[r2SCAN] TbMnSi (space group P4/nmm) (remark: 4f moments left out): net magnetization = 0.0 μB per atom
[r2SCAN+rVV10] NbRuS4 (space group Pc): ρ = 5.27 g/cm³, E_compound − E_competing phases = 67 meV atom⁻¹, cohesive energy of the solid = 5.21 eV atom⁻¹, Fermi-level density of states = 0.17 per eV per atom
[r2SCAN] MgNi15Ge4 (space group P4/mmm): compression modulus = 199 GPa
[HSE06] Cd2BeO3 (space group Cmc2_1): net magnetization = 0.0 μB per atom
[HSE06] MgBe3TiB3P3O18 (space group P-6c2): net magnetization = 0.0 μB per atom
[r2SCAN linear response, Monte Carlo] LiPbNdIrO6 (space group P2_1), transition: Néel: Néel temperature from linear-response theory = 157 K
[r2SCAN] Hf2B (space group P63/mmc): formation enthalpy = -0.5 eV atom⁻¹
[r2SCAN+rVV10] Ag2CuAsS4(110) surface (space group I-42m) (remark: may be polar): γ_surf = 0.5 J/m²